tetragonal (P42/nmc) HfO2 with Ba on 3.12% of the cation sites and W on 3.12% of the cation sites, stress-free, one quasi-random Hf30BaWO64 cell by r2SCAN+rVV10 (remark: the tetragonal cell is distorted, and is tetragonal only on average) → average Bader charge of Ba 1.53 e, average Bader charge of Hf 2.73 e, average Bader charge of W 3.11 e, average Bader charge of O -1.35 e
tetragonal (P42/nmc) HfO2 with Ba on 3.12% of the cation sites and Mo on 3.12% of the cation sites, stress-free, one quasi-random Hf30BaMoO64 cell by r2SCAN+rVV10 → average Bader charge of Ba 1.53 e, average Bader charge of Hf 2.73 e, average Bader charge of Mo 2.80 e, average Bader charge of O -1.35 e